| compound | case | functional | remark | result |
|---|---|---|---|---|
| SiOH* on Mo(111) | - | optB88-vdW//rev-vdW-DF2 | the same calculation in rev-vdW-DF2 missed its lab check | ΔE_f (vs. H2O(g), SiH4(g), H2(g)) -2.56 eV |
| interstitial molecular H2 in amorphous indium zinc oxide (In:Zn = 1:3) | mean over positions adjacent to cavities, electron chemical potential at the CBM, measured from H2 gas | DD-PBE0 | a learned potential made the glass; not checked against measurements | energy of formation at charge 0 with H2 remaining intact 0.44 eV |
| Mo(CO)4/t-MoSi2(112) (Si-terminated) | - | r2SCAN+rVV10//rev-vdW-DF2 | the same calculation in rev-vdW-DF2 missed its lab check; some starts fell apart, so it may be short-lived | formation energy referenced to solid Mo and gas-phase CH4, H2O and H2 6.95 eV |
| substitutional N on the O site in amorphous In-Zn-O (In:Zn = 1:1) | O site originally coordinated by Zn (1.93 Å) and three In (2.11, 2.13, 2.62 Å), E_F at the CBM, referenced to ½N2 and ½O2 | HISS | a learned potential made the glass; not checked against measurements, and a related check on crystals missed; one site in one model | E_form, charge state +1 6.01 eV; E_form, charge state -1 3.84 eV |
| substitutional F at the O site in amorphous In2O3 | O site initially coordinated by four In (2.05, 2.11, 2.20, 2.23 Å), Fermi level at the CBM, chemical potentials from ½F2 and ½O2 | HSE06 (relaxed in HSE06) | a learned potential made the glass; not checked against measurements; one site in one model | E_form, charge state +1 -1.42 eV |
| O interstitial in amorphous In-Ga-Zn-O (In:Ga:Zn = 3:1:2) | site-averaged, Fermi level at the conduction band minimum (n-type limit), ½O2 reference | r2SCAN | a learned potential made the glass; not checked against measurements, and a related check on crystals missed | E_form, charge state 0 0.74 eV; E_form, charge state -2 -0.42 eV |
| CH2CHCHC on Al/Ni-terminated NiAl(110) | - | rev-vdW-DF2 | this method missed its lab check | formation energy referenced to gas-phase CH4 and H2 5.00 eV |
| CNH on Co/Si-terminated CoSi(100) | - | rev-vdW-DF2 | this method missed its lab check | ΔE_f (vs. CH4(g), NH3(g), H2(g)) 1.68 eV |
| Pt(PF3) on the silicon-terminated PtSi(011) surface, Miller index referred to axes b < a < c | - | optB88-vdW//rev-vdW-DF2 | the same calculation in rev-vdW-DF2 missed its lab check | formation energy referenced to solid Pt and gas-phase HF, PH3 and H2 -2.90 eV |
| CCHCHCCHO* on Ir(111) | - | r2SCAN+rVV10//rev-vdW-DF2 | the same calculation in rev-vdW-DF2 missed its lab check | ΔE_f (vs. CH4(g), H2O(g), H2(g)) 5.71 eV |
| Ru(CH3C(CH)C(CH2)CH3) adsorbed on Ru/Si-terminated CsCl-type RuSi(110) | - | rev-vdW-DF2 | this method missed its lab check | E_f [reference phases: Ru(s), CH4(g), H2(g)] 5.86 eV |
| CHCC* on Ru(10-11) | - | r2SCAN+rVV10//rev-vdW-DF2 | the same calculation in rev-vdW-DF2 missed its lab check | formation energy referenced to gas-phase CH4 and H2 3.14 eV |
| Ta(HF)NF4 on N-terminated ε-TaN(10-11) | - | RPBE//rev-vdW-DF2 | the same calculation in rev-vdW-DF2 missed its lab check; some starts fell apart, so it may be short-lived | formation energy referenced to solid Ta and gas-phase HF, NH3 and H2 -6.62 eV |
| nitrogen vacancy near the interface of silicon (001) with Si4O5N2 | depth 0.1 Å from interface 2 into amorphous Si4O5N2, site bonded to 3 Si, E_F at VBM(Si), relative to gas-phase N2 molecules | r2SCAN | one site in one model; includes a wider rearrangement of the stack; not checked against measurements | E_form(q = -1) 3.80 eV |
| interstitial N2 in low-density a-InGaZnO4 (5.53 g/cm³) | site next to a void, relaxing at q = 0 to an N2 molecule with no N–metal bonds, Fermi level at the CBM, referenced to gas-phase N2 | HSE06 (relaxed in HSE06) | a learned potential made the glass; not checked against measurements; without dispersion; one site in one model | E_form, charge state 0 0.63 eV |
| interstitial H near the SiO2/Si0.75Ge0.25(001) interface, with the Si0.75Ge0.25 strained to Si | 5.4 Å into the amorphous SiO2 from interface 1, bonded to 1 O at charge +1, bonded to 1 Si at charge -1, Fermi level at the VBM of Si0.75Ge0.25, against H2 molecules | r2SCAN | one site in one model; not checked against measurements | E_form(q = +1) 1.76 eV; E_form(q = 0) 2.25 eV |
| W(C2H4)Cl4* on W(110) | - | r2SCAN+rVV10//rev-vdW-DF2 | the same calculation in rev-vdW-DF2 missed its lab check; some starts fell apart, so it may be short-lived | formation energy referenced to solid W and gas-phase CH4, HCl and H2 -4.81 eV |
| SiBr2CH3(ads) on Mo3Si(110) with Si termination | - | rev-vdW-DF2 | this method missed its lab check | formation energy with CH4(g), SiH4(g), HBr(g) and H2(g) as reference species -2.95 eV |
| Ti(C2H5)CpCl2 adsorbed on Al-terminated γ-TiAl(110) | - | r2SCAN+rVV10//rev-vdW-DF2 | the same calculation in rev-vdW-DF2 missed its lab check; the slab's lower magnetic state isn't used | formation energy referenced to solid Ti and gas-phase CH4, HCl and H2 3.11 eV |
| CHNC(CH3)NC* on Co(0001) | - | RPBE//rev-vdW-DF2 | the same calculation in rev-vdW-DF2 missed its lab check; some starts fell apart, so it may be short-lived | ΔE_f (vs. CH4(g), NH3(g), H2(g)) 7.21 eV |
| self-trapped holes (a peroxide at charge +2) in amorphous In-Ga-Zn oxide (In:Ga:Zn = 1:4:1) | on atoms within a few Å of an O site at the top of the valence band, originally bonded to Ga at 1.90 Å, Zn at 1.91 Å, Zn at 1.98 Å, Fermi level at the conduction band minimum, against the perfect film | DD-PBE0 | a learned potential made the glass; not checked against measurements, and a related check on crystals missed; a single hole may be bound too weakly; one site in one model; includes a lasting rearrangement of the glass | E_form, charge state +1 3.06 eV |
| Al(N(CH3)2)3Cl surface species on the (Al,Sc)-terminated Al3Sc(111) facet | - | optB88-vdW//rev-vdW-DF2 | the same calculation in rev-vdW-DF2 missed its lab check | formation energy relative to Al(s), CH4(g), NH3(g), HCl(g) and H2(g) 0.61 eV |
| Co(PF3)4 on Al/Co-terminated CoAl(110) | - | optB88-vdW//rev-vdW-DF2 | the same calculation in rev-vdW-DF2 missed its lab check | formation energy referenced to solid Co and gas-phase HF, PH3 and H2 -9.83 eV |
| O-vacancy defect near the interface of an amorphous HfO2 film on amorphous InGaZnO4 | interface 1, depth 0.7 Å into a-InGaZnO4, CN(Hf) = 1, CN(In) = 1, CN(Zn) = 1, Fermi energy at the a-InGaZnO4 VBM, molecular O2 as reference | HISS | one site in one model; not checked against measurements | E_form(q = 0) 4.38 eV |
| C2* on Rh(111) | - | RPBE//rev-vdW-DF2 | the same calculation in rev-vdW-DF2 missed its lab check | formation energy referenced to gas-phase CH4 and H2 4.17 eV |
| an O vacancy near the interface of amorphous Hf0.5Zr0.5O2 on amorphous SiO2 | 0.3 Å into the amorphous Hf0.5Zr0.5O2 from interface 1, at a site bonded to 1 Si + 1 Zr, Fermi level at the VBM of amorphous Hf0.5Zr0.5O2, against O2 molecules | HSE06 | one site in one model; not checked against measurements | E_form(q = +1) 2.96 eV; E_form(q = 0) 5.39 eV |
| N occupying the oxygen site in amorphous 2:3:1 In-Ga-Zn oxide | O site, d(O–Ga) = 1.84, 1.87 Å and d(O–In) = 2.07 Å in the pristine structure, E_F = E_CBM, chemical potentials from ½N2 and ½O2 | HSE06 | a learned potential made the glass; not checked against measurements, and a related check on crystals missed; one site in one model | E_form, charge state +1 6.26 eV; E_form, charge state -1 3.54 eV |
| AlH3F adsorbed on Al/Ir-terminated IrAl(110) | - | optB88-vdW//rev-vdW-DF2 | the same calculation in rev-vdW-DF2 missed its lab check | E_f [reference phases: Al(s), HF(g), H2(g)] -4.26 eV |
| CH3CH2CH2 adsorbed on N/Ti-terminated TiN(100) | - | optB88-vdW//rev-vdW-DF2 | the same calculation in rev-vdW-DF2 missed its lab check | formation energy referenced to gas-phase CH4 and H2 1.69 eV |
| N on O's site in amorphous In-Ga-Zn oxide (In:Ga:Zn = 4:2:3) | mean over sites, Fermi level at the conduction band minimum, against ½N2 and ½O2 | DD-PBE0 | a learned potential made the glass; not checked against measurements, and a related check on crystals missed; a single hole may be bound too weakly | E_form, charge state 0 4.71 eV |
| O-vacancy defect near the interface of an amorphous Al2O3 film on amorphous SiO2 | site with 1 Al and 1 Si neighbors in amorphous SiO2, 0.1 Å away from interface 2, electron chemical potential at the a-Al2O3 VBM, with respect to O2 molecules | HSE06 | one site in one model; not converged with the cell's size; not checked against measurements | E_form(q = 0) 5.34 eV |
| Co(CH3NC(CH2)NCH3)* on Si-terminated CoSi2(111) | - | optB88-vdW//rev-vdW-DF2 | the same calculation in rev-vdW-DF2 missed its lab check | formation energy referenced to solid Co and gas-phase CH4, NH3 and H2 3.60 eV |